First-principles data

| crystal | space group | case | functional | remark | result |
|---|---|---|---|---|---|
| a shorted capacitor of polar (Pca21) Hf0.5Zr0.5O2 (001) between Si-ended MoSi2(001) electrodes | - | 8 cation planes thick, ordered alloy, tetragonal MoSi2 strained to fit the film, abrupt single-domain model, polarization counted from cubic fluorite | spin-polarized r2SCAN+rVV10 on geometries relaxed without spin | the same calculation in HSE06 missed its lab check | electron barrier (interface that the polarization points away from) 1.53 eV; electron barrier (interface that the polarization points toward) 2.23 eV; hole barrier (interface that the polarization points away from) 3.10 eV; hole barrier (interface that the polarization points toward) 2.40 eV |
| one Ir atom on free-standing monolayer 1T-SnS2 with one S vacancy in the upper face | - | - | HSE06+rVV10 on r2SCAN+rVV10 geometries | the same calculation in r2SCAN+rVV10 missed its lab check | binding energy (at its deepest site, against the free atom, positive if bound) 7.31 eV; energy relative to the free atom (at the transition state for passing through) -4.25 eV; energy relative to an adatom on the pristine sheet (at its deepest site) -1.94 eV; energy relative to an adatom on the pristine sheet (at the transition state for passing through) 1.13 eV |
| clean Mo(110) | - | reaction Si(nBu)(OH)3 → Si(nBu)(OH)2* + OH* (Si(nBu)(OH)3 = butyltrihydroxysilane), simulation cell cross-section 1.12 nm² | optB88-vdW//r2SCAN+rVV10 | not checked against measurements | reaction energy (from the separated reactants to the adsorbed products, with the surface annealed) -2.30 eV |
| amorphous In-Ga-Zn-O (In:Ga:Zn = 5:1:3) | - | O atom (bonded to 2 In and 1 Zn; 2.81 Å from the defect) at interstitial H (charge +1; as a hydroxyl; nearest metals Zn at 2.4 Å, In at 2.7 Å, In at 2.9 Å, In at 2.9 Å and In at 2.9 Å) | LAK on r2SCAN geometries | such values missed their lab check; a learned potential made the glass; includes a lasting rearrangement of the glass | quadrupole coupling C_Q of ¹⁷O 3.38 MHz |
| clean Ru(0001) | - | ordered monolayer of the sulfonic acid C4H10O3S (R-SO3H → RSO3* + ½ H2, R = butyl), Γ = 4.54 molecules nm⁻², 2/cell | rev-vdW-DF2 | this kind of calculation missed its lab check; such tilts were far too large | mean tilt of the tails from the surface normal 41 degrees |
| La-doped wurtzite AlN with La on 16.7% of cation sites | - | zero external stress, random alloy modelled by one Al₄₀La₈N₄₈ SQS | r2SCAN+rVV10 | - | longitudinal sound speed along c at open circuit 8.76 km/s |
| bare m-ZrO₂(1̄11) surface | - | C atom (in C9H24HfN3; bonded to 2 H, N and C; one of 3 alike) of the adsorbed product of the step Hf(NEtMe)4 → Hf(NEtMe)3* + NEtMe*, coverage 0.75 × 10¹⁴ cm⁻² | PBEsol ΔSCF on r2SCAN+rVV10 geometries | its lab check passed, but had no case like this; the product may have lower forms | core-level C 1s binding energy (from the vacuum level of the adsorbate-free surface, calibrated to one measured line) 290.74 eV |
| CH₂CHCH* on the Si-terminated hexagonal MoSi₂(101̄1) surface | - | - | RPBE//rev-vdW-DF2 | the same calculation in rev-vdW-DF2 missed its lab check | formation energy (against CH4(g) and H2(g)) 3.54 eV |
| low-density amorphous InGaZnO₄ (5.53 g/cm³) | - | O atom (bonded to 1 In and 2 Ga; 3.13 Å from the defect) at an O vacancy holding two H (charge 0; as two H on metals; the missing O was bonded to 3 In and 1 Ga; nearest metals Ga at 1.9 Å, In at 2.3 Å, In at 2.4 Å, In at 2.8 Å and In at 3.6 Å) | DFT-r2SCAN | not checked against measurements; a learned potential made the glass; includes a lasting rearrangement of the glass; with the core hole its sign may differ | initial-state O 1s binding-energy shift (relative to its element's mean in the defect-free film) 0.33 eV; initial-state O 1s binding-energy shift (relative to the same atom without the defect) -0.04 eV |
| a-InGaO (In:Ga = 3:1) | - | In atom (bonded to 5 O; 2.58 Å from the defect) at interstitial H (charge +1; as a hydroxyl; nearest metals Ga at 2.4 Å, In at 2.5 Å, Ga at 2.5 Å, In at 2.6 Å and In at 3.3 Å) | DFT-r2SCAN | not checked against measurements; a learned potential made the glass; without the cell's charged background, about 0.2 eV higher per unit of positive charge; with the core hole its sign may differ | initial-state In 1s binding-energy shift (relative to its element's mean in the defect-free film) -0.06 eV; initial-state In 1s binding-energy shift (relative to the same atom without the defect) 0.13 eV |
| gaseous BBr2(SH)⁻ | - | doublet, anion of: dibromo(sulfanyl)borane | ωB97X-D3(BJ) | - | B-Br distance (center to ligand) 2.010 Å; B-S distance 1.843 Å; Br-B-Br angle 111 degrees; Br-B-S angle 117 degrees |
| amorphous SiO₂ with 4.1 Si-CH₃ groups/nm² | - | I atom (in HfI3; bonded to Hf; one of 3 alike) of reacted HfI4 (split into HfI3 (on O) and I (on Si)), coverage 0.69 × 10¹⁴ cm⁻² | PBEsol ΔSCF on r2SCAN+rVV10 geometries | not checked against measurements; one small patch, and a learned potential made the glass; other products may be lower | core-level I 3d5/2 binding-energy shift (relative to I bonded to Hf in gaseous HfI4) -1.26 eV |
| amorphous HfO₂ film surface with an areal OH density of 6.7/nm² | - | reaction OH* + FC6H4NH2 → C6H5FN* + H2O, simulation cell cross-section 1.19 nm² | HSE06-D3(BJ)//r2SCAN+rVV10 | r2SCAN+rVV10 missed its lab check on barriers; a lower path may exist; one patch of a glass that a learned potential made | activation barrier (from the adsorbed state) 1.09 eV; transition-state energy (relative to the separated reactants) -0.45 eV |
| Ta | Im3̄m | oxygen hopping between interstitial positions, exposed to H₂O and H₂ at 1 bar each, extrapolated from infinite dilution, ignoring compound formation | PBEsol + harmonic transition-state theory on rescaled r2SCAN geometries and vibrations | the same calculation in r2SCAN missed its lab check on diffusivities; beyond the dilute limit, so only a formal value | log10 of the permeability in atoms/(m s) (100 °C) 25.0; log10 of the permeability in atoms/(m s) (400 °C) 23.0; log10 of the permeability in atoms/(m s) (800 °C) 22.1 |
| Ge | Fd3̄m | germanium recoil atom, E_PKA = 20.6 eV, one run, T = 0 K, 144 atoms, CN = 4 (Ge), initial velocity along [-1 0.19 0], 47° off the PKA→bonded neighbor vector, impact parameter b = 1.5 Å to Ge 4.5 Å ahead | PBEsol on r2SCAN geometries | not checked against measurements | energy stored in the relaxed damage 4.57 eV |
| anatase TiO₂ supercell of 8 formula units with 2 Ti replaced by Al and 2 Li added interstitially | - | stress-free P4̄m2 cell, most stable atomic arrangement found, axes from the ideal anatase unit cell (a ≤ b) | PBEsol on r2SCAN+rVV10 geometries | this method missed its lab check | optical permittivity along a 6.10; optical permittivity along b 6.10; optical permittivity along c 5.23 |
| Al(N(CH₃)₂)(Me-amd)_ad → Al(Me-amd)_ad + N(CH₃)₂_ad on a NiAl(110) slab with a mixed Al/Ni top layer | - | Me-amd: N,N'-dimethylacetamidinate | RPBE//rev-vdW-DF2 | this method puts whole depositions too far uphill | reaction energy (each species adsorbed separately) 0.71 eV |
| H_i in a-In-Zn-O (In:Zn = 1:5) | - | per-site values, averaged | HSE06 (relaxed in HSE06) + transition-state theory with r2SCAN prefactors | a learned potential made the glass; not checked against measurements; in r2SCAN it would probably ionise first at some sites; a larger cell would probably lower r2SCAN's barrier at some sites | log10 of the lowest-barrier hop's rate per second (charge -1, H moves among the metals, at 100 °C) 0.2; log10 of the lowest-barrier hop's rate per second (charge -1, H moves among the metals, at 250 °C) 3.9; log10 of the lowest-barrier hop's rate per second (charge -1, H moves among the metals, at 400 °C) 6.0 |
| ferroelectric LiNbO₃ | - | ruthenium interstitial defect | DFT-r2SCAN | the guest may have taken a host atom's site | Bader charge of the Ru atom (defect charge +5) 2.16 e; Bader charge of the Ru atom (defect charge +4) 1.89 e; Bader charge of the Ru atom (defect charge +3) 1.59 e; Bader charge of the Ru atom (defect charge +2) 1.28 e |
| TiO(OH)₄²⁻ ion in water solution | - | spin singlet, distorted square-pyramidal coordination | ωB97M-V/SMD//B3LYP-D4 with no outer waters | - | Wiberg bond order from Ti to oxo 1.61; Wiberg bond order from Ti to hydroxide 0.59 |
| gaseous chlorosilane (SiH3Cl) | - | Si atom (bonded to 3 H and Cl), isolated molecule | r2SCAN+rVV10 | - | bond length Si-H 1.48 Å; bond length Si-Cl 2.05 Å |
| 2H-WSe2 (P63/mmc) with Nb on 4.17% of the W sites (6.7×10²⁰ cm⁻³) | - | bulk layered crystal, periodic array of neutral dopants, at the undoped r2SCAN+rVV10 lattice, no spin-orbit coupling | r2SCAN on r2SCAN+rVV10 geometries | not checked against measurements | number of free holes per dopant 1 |
| Sc-doped wurtzite GaN with Sc on 33.3% of cation sites | - | uniform switching path through layered-hexagonal, (0001) film, ε_biax = +3%, one quasirandom Ga₃₂Sc₁₆N₄₈ cell | r2SCAN+rVV10 | - | spontaneous polarization (half the charge switched along c) 99.2 μC/cm²; mean travel of the anions relative to the cations 0.977 Å; effective charge of an anion over its travel -3.17 e |
| CCHCHCCCHCC adsorbed on Ir(211) | - | - | rev-vdW-DF2 | this method missed its lab check | formation energy (against CH4(g) and H2(g)) 8.79 eV |